DFT results

[PBE] γ-Nb4N3: lattice constant a = 4.399 Å, lattice constant c = 8.655 Å; vs expt.: a = 4.382, c = 8.632 Å (tetragonal ordered)
[PBE+D3(BJ)] hexagonal GaTe, two-dimensional (2D) nanosheet, 2-layer: cleavage energy = 0.3 J/m²
[PBEsol] GeSnSi4N8 [P1], B substituting for Si (site 4 of 4), 1 in 8: net spin moment of the cell = 0.999 μB, largest spin moment on one atom = 0.098 μB
[PBEsol] AgCuS [Pnma], (010) surface, 4.0 Å film: mean distance to the nearest neighbour = 2.219 Å, distance between the film's outermost nuclei = 3.167 Å, shortest distance between two atoms = 2.151 Å
[r2SCAN] Si3C2Ge [No. 44], (100) slab, 6.5 Å thick: electron affinity = 4.8 eV
[SevenNet-l3i5+D3(BJ) (machine-learned potential)] MgSn5O6 [Pmm2], sheet, 2 layers: cleavage energy = 0.4 J/m²
[MACE-MPA-0 (machine-learned potential)] NaLi3C2O6 [C2/m] (remark: doubtful: the cell and its end members may not have kept one structure): energy of mixing from Na2CO3 and Li2CO3 in the C2/m structure = 33.52 meV/atom
[PBE] Pt2SSe2Te [No. 156] (remark: doubtful): density of states within about 0.4 eV of the Fermi level = 0.288 states/eV per atom
[PBEsol] InAlPSb [No. 160], (11-20) slab, 6.4 Å thick: surface energy = 0.7 J/m²
[PBEsol] Al2O3 [No. 160], (11-20) slab, 7.5 Å thick: ionization energy = 6.7 eV
[HSE06@PBE] CdZnW2O8 [P2], N substituting for O (site 2 of 4), 12.5% N: computed gap between filled and empty levels = 2.226 eV, net spin moment of the cell = 1 μB, largest spin moment on one atom = 0.270 μB
[r2SCAN+D3(BJ)] W3MoS4Te4 [No. 6], V_W^× (next to 2 Mo, 1 S and 5 Te), supercell of 24 atoms (remark: doubtful): density of states within about 0.4 eV of the Fermi level = 0.336 states/eV per atom